Calculated properties

* isolated slab with 5 metal-atom layers built from bulk Fm-3m HfO2 in the (110) orientation, pristine surface, fixed symmetry: r2SCAN+rVV10 (remark: not checked against measurements) E_rel of the parent crystal (reference: bulk monoclinic P21/c) 203.1 meV per cation